HSE06 ΔSCF on r2SCAN+rVV10 geometries run on dried amorphous SiO2, with strained, exposed Si and 1.4 free OH per nm², C atom (bonded to 3 H and C; one of 3 alike) of intact adsorbed tBuCOOH, coverage 0.69 per nm² (remark: its lab check passed, but had no case like this; one small patch, and a learned potential made the glass; the surface is metastable, as it has a lower form; at best metastable, as a reacted form is lower) finished: C 1s binding energy (referenced to the vacuum level of the adsorbate-free surface, calibrated to one measured line) = 291.25 eV
RPBE//r2SCAN+rVV10 run on clean Si(001)-2×1, calculated in a cell of four dimers, reaction SiH3CH3(g) → SiH2CH3* + H* (dissociative adsorption) at the two atoms of one dimer (bare Si and bare Si), 1.18 nm² cell (remark: r2SCAN+rVV10 missed its lab check on barriers) finished: ΔE‡ (from the adsorbed state) = 0.18 eV, transition-state energy relative to the separated reactants = 0.27 eV, E_a,rev = 1.93 eV, maximum uphill energy along the reaction pathway, from any state to any later one = 0.27 eV
LAK on r2SCAN geometries run on amorphous In-Ga-Zn oxide (In:Ga:Zn = 2:1:1), O atom (bonded to 3 In and 1 Zn at 1.97 to 2.37 Å), defect-free, quenched sample 3 (remark: such values missed their lab check; a learned potential made the glass) finished: nuclear quadrupole coupling constant C_Q of ¹⁷O = 2.23 MHz
HSE06 run on monoclinic hafnium(IV) oxide, Tiᵢ defect, total magnetic moment 1 μB for q = -1 and 0 μB for q = -2 (remark: such energies were too low in their lab check) finished: vertical defect-to-conduction-band transition energy, initial charge -2 = 0.90 eV